Computed values

crystal	symmetry	system	experiment	method	remark	result
rhombohedral ordered InSe0.75S0.25	R3m, No. 160	+1% uniaxial deformation along [11-20]	-	rVV10	-	volume 30 Å³/atom
trigonal As2Se3	P-3m1, No. 164	-	As2Se3 (phase not stated): formation enthalpy = -102.6 kJ/mol, or -0.2127 eV/atom	r²SCAN+rVV10	-	formation energy -0.1 eV/atom
cubic Ba3NF3	Pm-3m, No. 221	-	-	TASK	-	hole mass (harmonic mean over directions) 0.539 m_e
tetragonal MgZnPb2As4	I-4, No. 82	-	-	r²SCAN	-	volume 28 Å³/atom
Ti2Pt2NiCuAl2	P-4m2	-3% uniaxial strain along [001]	-	GGA-PBEsol	-	density of states within about 0.2 eV of the Fermi level 0.644 states/eV per atom; energy relative to the unstrained cell 1.392 meV/atom; uniaxial stress, positive in tension -1.010 GPa
Na2RuCl6	R-3	-	-	r²SCAN+rVV10	-	formation energy -1.4 eV/atom
monoclinic Ag2Ga2S3Te	C2, No. 5	-	-	WC	-	hole mass (harmonic mean over directions) 0.254 m_e
RbAgTe	P-6m2	-	-	vdW-DF3-opt2	doubtful: the gap is so narrow that the bands may be inverted	mean electron effective mass 0.06 m_e
tetragonal LaZn2P2	I4/mmm, No. 139	using the LaCu2P2 cell parameters	-	HSEsol	without LO-TO splitting	highest zone-center phonon frequency 325 cm-1
LaGa3Al	I4mm	-	-	r²SCAN	-	resistivity from phonons at 300 K (in the basal plane) 20.43 μΩ cm; resistivity from phonons at 300 K (along c) 77.23 μΩ cm; electron-phonon coupling constant λ 0.557; electrons' mean free path at 300 K 6.670 nm
rhombohedral YIn3O6	R3, No. 146	-	-	GGA-PBEsol	-	calculated band gap 2.0 eV
orthorhombic ordered InP0.75Sb0.25	Pmm2, No. 25	-	-	PET-OMat-S (machine-learned potential)	-	shear modulus (Hill average) 27.26 GPa; Young's modulus (Hill average) 69.22 GPa; Poisson's ratio (Hill average) 0.270; Vickers hardness (empirical estimate) 4.116 GPa; longitudinal speed of sound in a polycrystal 4.213 km/s; transverse speed of sound in a polycrystal 2.366 km/s
rhombohedral ordered Mg0.4Cd0.6S	R3m, No. 160	external pressure of 2 GPa	-	GGA-PBEsol	-	lowest optical phonon at the zone centre (negative if imaginary) 28.36 cm⁻¹; mean electronic relative permittivity 5.314; long-wavelength refractive index (mean over directions) 2.305; birefringence (extraordinary less ordinary index) -0.023
tetragonal MoNi2Al3	P4/mmm, No. 123	-	-	OFR2	-	formation energy -0.5 eV/atom
rhombohedral CsYTlInI6	R3, No. 146	-	-	GGA-PBEsol	-	elastic constant C33 12.42 GPa; elastic constant C44 4.44 GPa; highest zone-centre vibration of the computed cell 153.6 cm⁻¹; energy of mixing from CsYTl2I6 and CsYIn2I6 in the R3 structure -0.934 meV/atom; Poisson's ratio (Hill average) 0.415; longitudinal speed of sound in a polycrystal 1.753 km/s
monoclinic Ba2Ag5BiSe5S	Cm, No. 8	-	-	GGA-PBEsol	without LO-TO splitting	highest zone-center phonon frequency 232 cm-1